Within PBEsol, BaZrO3 perovskite (2 Ga_Zr + 1 O vacancy per 8 f.u.) (lowest-energy supercell configuration found, free of stress, orthorhombic Amm2, pseudocubic cell edges a ≤ b ≤ c, single domain at 0 K, clamped cell) (remark: not checked against measurements) is found to have a dielectric constant along c between fields of ±1 MV/cm of 51.1, a polarization change ΔP along c under an applied field of 1 MV/cm of 4.44 μC cm⁻² and a stored energy density at 1 MV/cm along the c axis of 2.20 J/cm³.

Within rev-vdW-DF2//r2SCAN+rVV10, the reaction Al(Me2amd)* + 2 F* → Al vacancy + AlF2(Me2amd)(g) (Me2amd = N,N'-dimethylacetamidinate) at a top Al atom (originally bonded to 6 F) on α-AlF3(01-12) at its sixfold site (1.92 nm² cell) (remark: not checked against measurements) is found to have a desorption energy of the volatile etch product of 5.27 eV.

The etch step *RuO3 + *F → RuO3F(g) (the Ru is an adatom, and takes F from the terrace) on Ru(10-10) whose terrace holds 4.4 F atoms per nm² (A = 0.92 nm² per surface cell) was studied in transition-state theory on r2SCAN+rVV10 (remark: not checked against measurements; its electronic state is in doubt; r2SCAN+rVV10's magnetism here may be an artefact; the products lie above the transition state; the saddle may be that of another motion), where its log10[k(25 °C)/s⁻¹] for crossing the barrier equals 9.2, its log10[k(250 °C)/s⁻¹] for crossing the barrier equals 10.7 and its log10[k(600 °C)/s⁻¹] for crossing the barrier equals 11.5.

Within r2SCAN on r2SCAN+rVV10 geometries, a Sn atom (bonded to 4 N) of intact adsorbed Sn(NMe2)4 on fluorinated monoclinic HfO2(-111) surface (18.3 F/nm²) (surface coverage 0.76 nm⁻²) (remark: the surface is metastable, as it has a lower form; a bond of the surface opens) is found to have a net Bader charge of the tin atom in the ground state of 2.04 e, a final-state partial charge on Sn from Bader analysis, including the charge of the core hole of 2.20 e and an adsorbate Bader electron gain in the core-hole state (overstates charge transfer) of 0.12.

Within LAK on r2SCAN geometries, a Zn atom (bonded to 3 O and 1 H; to 4 O without the defect; 1.71 Å from the defect) at interstitial H (charge -1; as H on metal; nearest metals Zn at 1.6 Å, Zn at 1.7 Å, Zn at 2.5 Å, Zn at 3.0 Å and Ga at 3.0 Å) in amorphous gallium zinc oxide with an atomic Ga:Zn ratio of 1:5 (remark: such values missed their lab check; a learned potential made the glass; usually not the lowest form at this charge; includes a lasting rearrangement of the glass) is found to have a ⁶⁷Zn quadrupole coupling constant (C_Q) of -15.6 MHz.

Within rev-vdW-DF2, an antiparallel bilayer of MgBr2 on GaSe in AbbA CbA stacking (sites lettered from the bottom, anions in capitals, strained to a common lattice) (remark: not checked against measurements) is found to have a potential step ΔV (upper minus lower vacuum) of 132.5 mV, an interlayer shear mode (SM) frequency for rigid layers of 14.1 1/cm and an interlayer breathing frequency ωLB in the rigid-layer model of 27.8 1/cm.

a bilayer of GaSe-type GaInS2 (S-In-Ga-S from the bottom) on SnSe2 in AbC BccB stacking (site order bottom to top, uppercase = anion, coherently strained layers) was studied in r2SCAN+rVV10 (remark: not checked against measurements), where its energy relative to AbC AbbA stacking equals 0.36 meV per unit cell, its vertical distance between the nearest atomic planes of adjacent layers equals 3.145 Å, its potential step ΔV (upper minus lower vacuum) equals 324.0 mV, its interlayer shear mode (SM) frequency for rigid layers equals 14.2 1/cm, its interlayer breathing frequency ωLB in the rigid-layer model equals 27.3 1/cm and its interlayer electron transfer (bottom to top) equals 0.21 ×10¹² cm⁻².

The reaction Ga(C2H5)3(g) → Ga(C2H5)2* + C2H5* (dissociative adsorption; Ga(C2H5)2 goes to the P atom and C2H5 to the In atom) at two bonded surface atoms (bare In and bare P) on clean (110) surface of InP (lateral cell size 1.47 nm²) was studied in r2SCAN+rVV10 (remark: charges from the smooth valence density), where its TS Bader charge summed over the atoms from the gas equals 0.00 e and its Bader charge summed over the atoms from the gas phase, adsorbed products equals 0.02 e.

Within harmonic transition-state theory on r2SCAN+rVV10//rev-vdW-DF2, the reaction AlH(CH3)2* → Al(CH3)2* + H* on Al-terminated γ-TiAl(110) precovered with 8.8 Cl per nm² (lateral cell area: 1.37 nm²) (remark: the same calculation in rev-vdW-DF2 missed its lab check on clean surfaces' barriers; the surface itself rearranges; the layer rearranges into a lower form than its reference; an adsorbed state may be short-lived; the layer has a lower arrangement that the search missed; counts from the reactant's rearranged layer; the top may be too high, as its layer is in a higher form than the reactant's; the search may have missed a lower arrangement of the layer; may include a further rebuilding of the surface; the layer is metastable; the slab's lower magnetic state isn't used) is found to have a base-10 logarithm of the per-site reverse rate constant in s⁻¹ at 300 °C and unit coverages of 6.7.

An O atom (of a hydroxyl; neighbours In at 2.17 Å (which has 5 O), In at 2.19 Å (6 O); H at 0.991 Å; 0.99 Å from the defect) at interstitial H (charge +1; as a hydroxyl; nearest metals In at 2.4 Å, In at 2.7 Å, In at 2.8 Å, In at 2.9 Å and In at 3.3 Å) in amorphous indium zinc oxide with an atomic In:Zn ratio of 2:1 (1 eV broadening applied, energy calibrant: measured ZnO peak) was studied in r2SCAN with half a core hole (remark: such values missed their lab check; a learned potential made the glass), where its oxygen K-edge photoabsorption onset (defined by σ reaching 0.25 Mb) equals 532.99 eV, its normalized first moment of the O K-edge XAS spectrum over 528–548 eV equals 539.88 eV, its 1st peak energy in O K-XANES (of 2 peaks) equals 538.0 eV and its energy of the 2nd of 2 maxima in the oxygen K-edge X-ray absorption spectrum equals 540.3 eV.

Within PBEsol on r2SCAN+rVV10 geometries, a shorted capacitor of polar (Pca21) HfO2 (001) between W(110) electrodes (8 cation planes thick, bcc W strained to fit the film, abrupt single-domain model, polarization counted from cubic fluorite, with 1/2 H added for each outermost cation at its top interface, polarized toward the top interface) (remark: not checked against measurements; includes any change in the interface's reconstruction) is found to have a change in total energy upon H addition to the stoichiometric interface, vs. H2 at 0 K, uncorrected of -0.71 eV per H added.

Within HSE06 on r2SCAN geometries, interstitial Rh in amorphous As2Se3 (defect charge 0, ensemble average over cells) (remark: not checked against measurements; a learned potential made the glass; a lower path may be missing; the guest binds to a flaw of the glass in some cells) is found to have an energy barrier to migrate 10 Å from the most stable site of 2.01 eV.